Simulation summary

With DFT (PBEsol), we obtain for a lone W adatom on the Mg-alloyed Mo(110) surface, with Mg in 25% of top-layer sites (remark: not checked against measurements; the added element's arrangement is assumed) a minimum activation energy for surface diffusion by hopping of 2.348 eV and an activation energy for adatom exchange with a surface atom of 2.129 eV.

With optB88-vdW//rev-vdW-DF2, we obtain for HCHO adsorbed on the Ir (100) facet (remark: the same calculation in rev-vdW-DF2 missed its lab check on binding energies) a harmonic free energy of adsorption at 10 Pa and 200 °C of -0.11 eV, a harmonic free energy of adsorption at 10 Pa and 300 °C of 0.16 eV and a harmonic free energy of adsorption at 10 Pa and 400 °C of 0.43 eV.

Calculations on the reaction Si3H8* → SiH3SiH2* + SiH3* on Ru/Si-terminated CsCl-type RuSi(110) precovered with 2.1 tmm per nm² (0.97 nm² cell, tmm: trimethylenemethane) with harmonic transition-state theory on optB88-vdW//rev-vdW-DF2 (remark: the same calculation in rev-vdW-DF2 missed its lab check on clean surfaces' barriers; the barrier may be far too high, as the path may not begin at the reactant's lowest pose; the layer rearranges into a higher form than its reference, and a lower one may exist) yield a log10 of the reactive uptake coefficient at 300 °C, excluding site blocking by the layer of 0.0.

Calculations on an N atom (bonded to 2 C, and to Al of the surface) of intact adsorbed pyridine on bare amorphous Al2O3 (coverage 0.90 per nm²) with r2SCAN ΔSCF on r2SCAN+rVV10 geometries (remark: not checked against measurements; one small patch, and a learned potential made the glass; a bond of the surface opens; less sure, as electrons probably drifted into a level that the hole pulls down) yield a N 1s binding energy shift referenced to N bonded to 2 C in gaseous C5H5N of 2.17 eV and a final-state (screening) part of the N 1s shift (relative to N bonded to 2 C in gaseous pyridine) of -1.19 eV.

With PBEsol at r2SCAN's lattice, we obtain for Li$_{i}$-Ag$_{Zn}$ in zinc oxide (charge +1, Cs symmetry, local vibrational mode: the highest of 5) (remark: its lab check passed, but had no case like this) a harmonic wavenumber of 681 cm-1.

Calculations on Sn$_{Ga}$-Cu$_{Ga}$ in gallium arsenide (charge -1, atom: As with 1 Cu at 2.35 Å, 2 Ga at 2.44 Å and 1 Sn at 2.58 Å, 2.3 Å from the defect) with HSE06 ΔSCF on r2SCAN geometries (remark: such values missed their lab check; one k-point can split like atoms by about 0.3 eV) yield a change in arsenic 3d binding energy from its perfect-crystal value of -0.38 eV.

Calculations on the Tc$_{Si}$ defect in beta-silicon nitride (charge -2, spin 1/2, about C1 symmetry, nucleus: Si with 4 N at 1.65 to 1.78 Å, 2.6 Å from the atom with the most spin) with hybrid DFT (HSE06) (remark: the isotropic part lacks core polarization) yield a ²⁹Si isotropic hyperfine coupling constant of -5.93 MHz and an axial component b of the ²⁹Si hyperfine tensor (A∥ = a + 2b) of -1.17 MHz.

Calculations on one Cl atom captured by the C monovacancy in titanium carbide [Fm$\bar{3}$m, No. 225] (Cl coordinated by 6 Ti and 12 C, vacancy formation energy included, Cl from HCl releasing H$_2$, removed C referenced to elemental C) with RPBE on rescaled r2SCAN geometries (remark: not checked against measurements) yield a solution energy without ZPE correction of 1.82 eV and an impurity solution energy after r2SCAN zero-point correction of 1.84 eV.

With HSE06-D3(BJ)//r2SCAN+rVV10, we obtain for the reaction NH3(g) + H* → NH2* + H2(g) (exchange with a surface group; the molecule's H atom bonds to the surface group's H atom, and the rest of the molecule stays on the surface) at a surface Ga atom on otherwise clean GaN(11-20) (1.14 nm² cell) (remark: not checked against measurements; a higher saddle may lie on the way; the barrier may be largely the molecule's release from another site; the saddle covers only a later part of the step; the saddle covers only part of the step) a reverse barrier from the adsorbed products of 0.06 eV.

Calculations on the gas-phase reaction YCl3(py) → YCl3 + pyridine (py: pyridine) with a collision-limit estimate on CCSD(T)//PBE0-D3(BJ) (remark: not checked against measurements) yield an upper-bound log10 k(p→∞) at 200 °C, with k in s⁻¹ of 0.1.

With hybrid DFT (HSE06), we obtain for N$_{O}$-Hf$_{In}$ in bixbyite indium oxide (charge-state-specific ground-state geometry) (remark: not checked against measurements) a minimum principal component of the elastic dipole tensor for q = 0 (positive = expansive) of -0.1 eV, an intermediate eigenvalue of the elastic dipole tensor in charge state 0 (positive for lattice expansion) of 0.5 eV and an elastic dipole tensor, max. principal value (q = 0, > 0 for expansion) of 1.5 eV.

Calculations on the reaction Ca(NMe2)* + F* + HNMe2(g) → Ca(NMe2)2* + HF(g) at a top Ca atom (originally bonded to 7 F) on CaF$_2$(111) slab (1.52 nm² supercell) with ωB97M-V//r2SCAN+rVV10 (remark: not checked against measurements; a state may be metastable) yield a reaction energy of the ligand uptake step of 2.18 eV.

With HSE06 on r2SCAN geometries, we obtain for an In atom (with a share of the trapped electrons; neighbours O at 2.07, 2.12, 2.21 and 2.25 Å; nearest metal Zn at 2.87 Å; 2.32 Å from the defect) at an O vacancy holding one H (charge -1; as H on metal; the missing O was bonded to 3 In and 1 Zn; nearest metals In at 2.2 Å, In at 2.2 Å, Zn at 2.3 Å, In at 2.3 Å and In at 3.1 Å) in amorphous In-Zn oxide (In:Zn = 1:2) (remark: such values missed their lab check, which had only other elements; a learned potential made the glass; it may ionize in a larger cell; metals trap two of the electrons, and in HSE06 such forms are almost never as stable as charge +1) a nuclear quadrupole interaction constant C_Q(¹¹⁵In) of -216 MHz and a η (EFG) of 0.67.

With ωB97M-V/SMD//B3LYP-D4, we obtain for the first transition state in the aqueous cleavage of the Si-Sb bond of SiH2(OH)-SbH2 (a cluster model of antimony-doped silicon) by F⁻ with NH4⁺ (3 further explicit waters, etchant at 1 mol/L, its parts already together, associative path; at this point: Si-F forms) (remark: the vibrations don't confirm a saddle) a Wiberg bond index of the Si–Sb bond to the leaving group of 0.96, a q$_{IAO}$(central Si) of 0.88 e, a leaving Sb atom charge (IAO) of 0.15 e and a Wiberg bond index (WBI) for the incipient Si–F bond of 0.14.

Calculations on the TiBr$_4$ adsorbate on the Al termination of Al$_3$Ti(110) with an existing CH$_3$CH(CH$_2$)CH$_3$ adlayer (3.6 CH$_3$CH(CH$_2$)CH$_3$ nm⁻²) (supercell area of 1.4 nm²) with optB88-vdW//rev-vdW-DF2 (remark: the same calculation in rev-vdW-DF2 missed its lab check on clean surfaces; the program warned about an electronic state; an adsorbed state may be short-lived; it binds differently on the clean surface) yield a change in E$_{ads}$ with respect to the pristine surface (positive = less strongly bound) of 1.40 eV.

With DD-r2SCAN + one-dimensional multiphonon theory with HSE06 coupling, we obtain for a vacancy of In next to interstitial H in InGaZnO4 [P2/m] (with its cations ordered, on the In site with 6 O neighbours at a mean 2.19 Å, net spin 1 μB at charge -1 and 0 μB at charge -2) (remark: from an extrapolated curve; such values missed their lab check badly, and real capture can be far faster) a σ$_p$(T = 300 K) for direct multiphonon capture of a hole at a defect of charge -2 of 6e-15 cm².

Calculations on AlN (P63mc) with O on 1.39% of the N sites (6.7×10²⁰ cm⁻³) (periodic array of neutral dopants, at the undoped r2SCAN lattice, no spin-orbit coupling) with TASK on r2SCAN geometries (remark: the same calculation in HSE06 missed its lab check; the Fermi level is uncertain; the sampled k-points may miss some valleys) yield a height of the Fermi level above the valence band top of 6.415 eV and an upward shift of the absorption onset energy of 0.623 eV.

Calculations on the wet-etch step in which aqueous H$_3$O⁺ breaks the Si-Cl bond of Si(SiH$_3$)$_3$-Cl (a model cluster for silicon previously etched with a halogen) by acid hydrolysis (1 extra explicit H2O, 1 M etchant, direct path, no adduct) with ωB97M-V/C-PCM//B3LYP-D4 (remark: this method missed its lab check; the change with temperature is unreliable; rough, as its top isn't a saddle; with so few waters the barrier may be far off) yield a log10 of the Eyring rate constant per bond (s⁻¹) at 80 °C and 1 M etchant of -6.2 and a log10 of the Eyring rate constant per bond (s⁻¹) at 160 °C and 1 M etchant of -4.0.

Calculations on a bilayer of WSiGeN4 (N-Ge-N-W-N-Si-N from the bottom) on WSi2N4 sliding from AbBcBbA BcCaCcB to AbBcBbA CaAbAaC stacking (sites lettered from the bottom, anions in capitals, strained to a common lattice) with rev-vdW-DF2 (remark: not checked against measurements) yield an a-axis lattice constant of 2.933 Å, a change in the electrostatic potential step (top vacuum minus bottom vacuum) of -219.8 mV, a switchable 2D polarisation (half the magnitude of the change in vertical dipole per unit area) of 0.973 pC/m and a peak interlayer shear stress (out of AbBcBbA BcCaCcB stacking) of 547 MPa.

With r2SCAN+rVV10, we obtain for a loss peak (mostly the bend of OH bonded to Si) in the infrared difference spectrum (after less before, reacting groups only, field normal to the surface, 20 cm-1 line width) of the step O-H* + (O)2Hf(C5H5)(NMe2)* → (O)3Hf(C5H5)* + HNMe2 (earlier: HfCp(NMe2)3 binds at O-H and loses NMe2 as HNMe2, then the grafted group loses NMe2 as HNMe2 to another O-H) on amorphous SiO2 with 4.1 OH per nm² (1.5 nm² cell) (remark: not checked against measurements; one small patch, and a learned potential made the glass; the product may have lower forms) an IR intensity loss per cell (equivalent single line of the same peak height) of 29 km/mol.

With DFT (r2SCAN), we obtain for an O atom (bonded to 2 In and 1 Ga; 3.72 Å from the defect) at an O vacancy holding one H (charge -1; as H on metal; the missing O was bonded to 3 In and 1 Zn; nearest metals In at 2.0 Å, In at 2.0 Å, Zn at 2.3 Å, In at 2.7 Å and Zn at 3.2 Å) in amorphous In-Ga-Zn oxide (In:Ga:Zn = 4:2:3) (remark: not checked against measurements; a learned potential made the glass; it may ionize in a larger cell; metals trap two of the electrons, and in HSE06 such forms are almost never as stable as charge +1; without the cell's charged background, about 0.2 eV higher per unit of positive charge; with the core hole its sign may differ) an initial-state oxygen 1s core-electron binding energy minus its mean value in the film without defects of 0.14 eV and an O 1s binding energy shift without final-state effects, relative to the same atom in the absence of the defect of -0.15 eV.

With hybrid DFT (HSE06), we obtain for the W$_{B}$ defect in Al$_7$BN$_8$ [Cm, No. 8] (ordered phase of the alloy) a max. stable charge state q of 3 e.

With RPBE//rev-vdW-DF2, we obtain for the reaction Al(Me-amd)(C2H5)2* → Al(C2H5)2* + Me-amd* on Al/Cu-terminated η2-CuAl(001) (axes b < c < a) (Me-amd: N,N'-dimethylacetamidinate) a forward activation barrier from the adsorbed reactant of 0.25 eV and a saddle-point energy with respect to the gaseous reactant of 0.31 eV.

With hybrid DFT (HSE06), we obtain for a Si-site vacancy close to the interface of a Hf$_{0.5}$Zr$_{0.5}$O$_2$/SiO$_2$ bilayer on Si(001) (on the Si side, 1.7 Å from interface 1 (SiO$_2$ on the top (001) face of Si), site with 4 Si nearest neighbors) (remark: one site in one model; one charge is only metastable; the defect moves or rebonds away from this site; includes a wider rearrangement of the stack; this method missed its lab check; includes rebonding) a 1D configuration coordinate offset ΔQ, charge states +2/0 of 13.2 amu^½ Å.